Calculated properties

| formula | symmetry | system | method | remark | result |
|---|---|---|---|---|---|
| palladium silicide | P6̄2m | palladium-site rhenium, the lowest of the inequivalent sites | optB86b-vdW on r2SCAN geometries | not checked against measurements | defect formation energy of dissolved Re, chemical potentials fixed by bulk Re and bulk Pd 2.29 eV |
| Ga₂O₃ with an amorphous structure | - | O atom (bonded to 3 Ga; 3.57 Å from the defect) at interstitial H (charge -1; as a hydroxyl; nearest metals Ga at 2.4 Å, Ga at 2.5 Å, Ga at 2.8 Å, Ga at 3.0 Å and Ga at 3.0 Å) | DFT-r2SCAN | such values missed their lab check; a learned potential made the glass; metals trap two of the electrons; includes a lasting rearrangement of the glass; the sign means little, as η is near 1 | ¹⁷O C_Q 4.65 MHz; EFG asymmetry parameter η 0.98 |
| NH₂/NH-terminated β-Si₃N₄(0001) (6.0 NH₂/nm², 6.0 NH/nm²) | - | etch step (*N)2ZrF2 + HF(g) → (*N)ZrF3 + *NH (HF breaking the Zr-N back bond; once the site has reacted with 1 HF; Zr in place of the reacting Si atom; the site also has a dative bond to *NH; the site also has a dative bond to *NH2), 1.50 nm² cell | r2SCAN+rVV10 | charges from the smooth valence density | net Bader charge on the atoms originating from the gas, with the products adsorbed -0.27 e |
| diamond cubic Si | Fd-3m | Bi on Si's site next to interstitial N, net spin 0 μB at charge +2 and 1 μB at charge +1 | DFT-HSE06 | - | (2+/1+) double donor level above the valence band 0.16 eV; (2+/1+) double donor level below the conduction band 0.98 eV |
| C vacancy with added 4 H near the interface of nitrided SiO2 on the polar faces of 4H-SiC | - | 3.8 Å into the 4H-SiC from interface 1, the Si face, (0001), of 4H-SiC against nitrided SiO2 | DFT-r2SCAN | one site in one model; not checked against measurements | binding energy (positive if bound) relative to 4 separate atoms of interstitial H 4.9 Å into the 4H-SiC (Fermi level at the VBM of 4H-SiC) 2.73 eV; binding energy (positive if bound) relative to 4 separate atoms of interstitial H 4.9 Å into the 4H-SiC (Fermi level at mid-gap of 4H-SiC) 9.76 eV; binding energy (positive if bound) relative to 4 separate atoms of interstitial H 4.9 Å into the 4H-SiC (Fermi level at the CBM of 4H-SiC) 4.24 eV |
| amorphous Ga-Zn oxide (Ga:Zn = 5:1) | - | O atom (bonded to 2 Ga; 2.71 Å from the defect) at an O vacancy (charge 0; the missing O was bonded to 3 Ga; nearest metals Ga at 1.4 Å, Ga at 1.6 Å, Ga at 2.0 Å, Ga at 2.8 Å and Zn at 3.1 Å) | HSE06 on r2SCAN geometries | such values missed their lab check; a learned potential made the glass; the sign means little, as η is near 1 | ¹⁷O C_Q -4.55 MHz |
| purple plague | Fm3̄m | self-supporting film (orientation (110), thickness 2.34 nm), 11 atomic layers | RPBE on rescaled r2SCAN geometries | not checked against measurements | energy per atom relative to the bulk crystal at 0 K 0.102 eV atom⁻¹; energy relative to bulk, normalised to the nominal surface area (T = 0 K) 1.02 J m-2 |
| gaseous PHBr | - | name: bromohydridophosphorus | G0W0@ωB97X-D3(BJ)//ωB97X-D3(BJ) | not checked against measurements | electron binding energy of occupied level 1, numbered downward from the highest with degenerate levels taken together 9.2 eV; electron binding energy of occupied level 2, numbered downward from the highest with degenerate levels taken together 10.4 eV; electron binding energy of occupied level 3, numbered downward from the highest with degenerate levels taken together 10.7 eV; electron binding energy of occupied level 4, numbered downward from the highest with degenerate levels taken together 11.4 eV; electron binding energy of occupied level 5, numbered downward from the highest with degenerate levels taken together 12.2 eV; electron binding energy of occupied level 6, numbered downward from the highest with degenerate levels taken together 12.4 eV |
| amorphous In-Zn oxide (In:Zn = 2:1) | - | O atom (bonded to 3 In and 1 Zn; 3.71 Å from the defect) at interstitial H (charge +1; as a hydroxyl; nearest metals Zn at 2.3 Å, Zn at 2.4 Å, In at 2.7 Å, Zn at 2.9 Å and In at 2.9 Å) | DFT-r2SCAN | such values missed their lab check; a learned potential made the glass | ¹⁷O C_Q 3.52 MHz; EFG asymmetry parameter η 0.28 |
| α-quartz silica | P3₂21 | oxygen-site sulfur neighboring a copper interstitial defect, charge 0, spin 1/2, about C1 symmetry, nucleus: Cu with 2 O at 2.15 to 2.22 Å, 1 S at 2.22 Å and 1 Si at 2.26 Å, part of the defect and with the most spin | DFT-HSE06 | transition-metal guests' couplings missed their lab check; this charge is never the stable one; the orbital term is left out, and may be large | axial hyperfine parameter b of copper-63 (A∥ = a_iso + 2b) 70.1 MHz |
| Ir(111) slab with a p(2×2) array of O adatoms in threefold fcc positions (¼ monolayer) | - | C atom (bonded to 3 H and C) of intact adsorbed EtCOOH, coverage 0.98 per nm² | r2SCAN on r2SCAN+rVV10 geometries | at best metastable, as a reacted form is lower | C Bader charge (ground state) -0.03 e |
| aqueous [Ta(HPO4)(H2PO4)(OH)3]⁻ | - | octahedral, singlet, ligand bound by 3 phosphoryl O, protonated at phosphoryl O ×3; ligand, in any protonation state: phosphate | B3LYP-D4/C-PCM with 12 explicit outer waters | - | mean tantalum–phosphoryl oxygen bond length 2.117 Å; average tantalum–hydroxide bond distance 1.922 Å; number of H-bonds donated by the solute to the outer waters 4; total number of HBs accepted from the outer solvating waters 9 |
| single Pb atom adsorbed on monolayer 1T-PtS₂ | - | - | rev-vdW-DF2 | the same calculation in r2SCAN+rVV10 missed its lab check on barriers | minimum activation energy for surface diffusion by hopping 0.067 eV |
| CdTe:As (F-43m, N_As = 2.3×10²⁰ cm⁻³, 1.56% of Te sites) | - | periodic array of neutral dopants, at the undoped r2SCAN+rVV10 lattice, no spin-orbit coupling | LAK on r2SCAN geometries | not checked against measurements | VBM shift upon doping, with host-core alignment 0.055 eV; unfolded spectral weight of the valence band maximum 91 %; As contribution to the valence band maximum 4.8 %; conduction-band shift ΔEc relative to the undoped crystal, aligned at the host cores 0.011 eV; Bloch character retained by the conduction band edge 100 %; percentage contribution of arsenic to the conduction band minimum (CBM) 0.7 % |
| rutile titanium dioxide | P4₂/mnm | titanium-site tungsten, charge 0, spin 1, about Cs symmetry, nucleus: Ti with 6 O at 1.93 to 2.00 Å, 3.56 Å from the atom with the most spin | DD-PBE0 on HSE06 geometries | - | Voronoi spin population of the atom 0.064 electrons |
| ordered Hf₀.₅Zr₀.₅O₂ | Pc | oxygen-site fluorine neighboring hafnium-site yttrium, polar orthorhombic phase, Hf and Zr in alternate (001) planes, charge -1, spin 1/2, on the O site with 1 Hf and 2 Zr at a mean 2.11 Å, about C1 symmetry, nucleus: Hf with 7 O at 2.05 to 2.25 Å, 3.23 Å from the atom with the most spin | PBEsol on HSE06 geometries | this charge is never the stable one | Voronoi spin population of the atom 0.094 electrons |